First-principles data

* ordered AsSbBr1.5Cl1.5I3, ultrathin sheet: PBE0@PBE (remark: doubtful) electron affinity 3.31 eV